Computed values

Compound & System & Method & sum of net atomic Bader charges over the adsorbate [e] & Work function change upon adsorption, ΔΦ [eV] & Highest harmonic wavenumber of the adsorbate [1/cm] \\
\hline
NH$_2$ adsorbed on the (0001) face of ruthenium with an existing adlayer of 2.5 acac/nm² & 1.59 nm² cell, acac: acetylacetonate & rev-vdW-DF2 & -0.35 & -0.32 & 3361 \\